Formula  Symmetry  Case  Method  Remark  Result  observed
TiV2Cu  P4mm  on the lattice of TiNb2Cu  AM05  -  density of states within about 0.2 eV of the Fermi level 1.437 states/eV per atom; mean Fermi velocity 1.983 10⁵ m/s  -
Ag8TaZr  C2/m  -  WC  -  density of states within about 0.2 eV of the Fermi level 0.439 states/eV per atom  -
CuAlCo5  I4mm  +1.6% biaxial strain in the (001) plane, other dimensions held  DFT-PBEsol  -  density of states within about 0.2 eV of the Fermi level 1.126 states/eV per atom; spin polarisation near the Fermi level -63.60 %; largest spin moment on one atom 1.738 μB; energy relative to the unstrained cell 7.116 meV/atom; mean in-plane stress, positive in tension 6.125 GPa  -
Zr3Mg5  I4/mmm  -4.5% biaxial strain in the (001) plane, other dimensions held  DFT-PBEsol  -  density of states within about 0.2 eV of the Fermi level 0.837 states/eV per atom; energy relative to the unstrained cell 40.44 meV/atom; mean in-plane stress, positive in tension -7.461 GPa  -
Ga6PdBa  P4/mmm  +1% biaxial strain in the (001) plane  MS2  doubtful  density of states within about 0.2 eV of the Fermi level 0.365 states/eV per atom  -
Au4Zr  I4/m  +1% biaxial strain in the (001) plane  DFT-HSE06  -  density of states within about 0.2 eV of the Fermi level 0.241 states/eV per atom; energy relative to the unstrained cell 0.624 meV/atom; mean in-plane stress, positive in tension 0.644 GPa  -
Heusler GaMnCo2  -  -  optB88-vdW+SOC  -  density of states within about 0.2 eV of the Fermi level 0.545 states/eV per atom; largest spin moment on one atom 2.632 μB; largest orbital moment on one atom, in size 0.018 μB  ordered moment 3 μB (L21, for Mn)
Fe2Ir7  P-31m  -  r2SCAN-L  not the ground state  density of states within about 0.2 eV of the Fermi level 1.079 states/eV per atom; spin polarisation near the Fermi level 5.19 %; largest spin moment on one atom 2.563 μB  -
Cr2B  I4/mcm  +2% biaxial strain in the (001) plane  MS-PBEl  -  density of states within about 0.2 eV of the Fermi level 0.776 states/eV per atom; energy relative to the unstrained cell 12.05 meV/atom; mean in-plane stress, positive in tension 10.25 GPa  -
Ru4IrCo  P3m1  -2.4% uniaxial strain along [11-20]  BEEF-vdW  -  density of states within about 0.2 eV of the Fermi level 0.985 states/eV per atom; spin polarisation near the Fermi level -1.69 %; largest spin moment on one atom 1.481 μB; energy relative to the unstrained cell 12.26 meV/atom; uniaxial stress, positive in tension -12.08 GPa  -
NiSi  C2/m  -  DFT-PBEsol  -  density of states within about 0.2 eV of the Fermi level 0.320 states/eV per atom  -
Nb3ScYC4  Cm  -  r2SCAN+SOC  -  density of states within about 0.2 eV of the Fermi level 0.317 states/eV per atom  -
Y2Cu2Ge  Cmmm  -  DFT-PBEsol  -  density of states within about 0.2 eV of the Fermi level 0.669 states/eV per atom  -
In3PtNi  P2/m  on the lattice of PtAuIn3  mBEEF  -  density of states within about 0.2 eV of the Fermi level 0.337 states/eV per atom  -
CuTi4Al5  P4/mmm  +2.25% shear strain between [001] and [110]  DFT-HSE06  -  density of states within about 0.2 eV of the Fermi level 0.484 states/eV per atom; energy relative to the unstrained cell 2.988 meV/atom; shear stress 2.752 GPa  -
Sn3Co7  C2/m  -  DFT-PBEsol  -  density of states within about 0.2 eV of the Fermi level 1.297 states/eV per atom; spin polarisation near the Fermi level -60.58 %; largest spin moment on one atom 1.279 μB  -
Nb5TiC3  R3  -  DFT (LDA)  -  density of states within about 0.2 eV of the Fermi level 0.648 states/eV per atom  -
Ni3PdPtFe5  P4mm  -  N12  -  density of states within about 0.2 eV of the Fermi level 0.729 states/eV per atom; spin polarisation near the Fermi level -54.49 %; largest spin moment on one atom 2.704 μB  -
Pt5LaAs  P4/mmm  -  LAK  -  density of states within about 0.2 eV of the Fermi level 0.377 states/eV per atom  -
NbWGe  P4/nmm  -  vdW-DF2  -  density of states within about 0.2 eV of the Fermi level 0.708 states/eV per atom  -
W2Co  Cmcm  -  DFT-PBEsol  -  density of states within about 0.2 eV of the Fermi level 0.636 states/eV per atom  -
Y2Ni2Zn  Immm  +0.75% shear strain between [100] and [010]  DFT-HSE06  -  density of states within about 0.2 eV of the Fermi level 0.492 states/eV per atom; energy relative to the unstrained cell 0.163 meV/atom; shear stress 0.376 GPa  -
MoW4Ta5  P4/mmm  -3% uniaxial strain along [110]  TASK  -  density of states within about 0.2 eV of the Fermi level 0.610 states/eV per atom  -
Ti5HfC4  P3m1  at 8 GPa  DFT-r2SCAN  -  density of states within about 0.2 eV of the Fermi level 0.293 states/eV per atom  -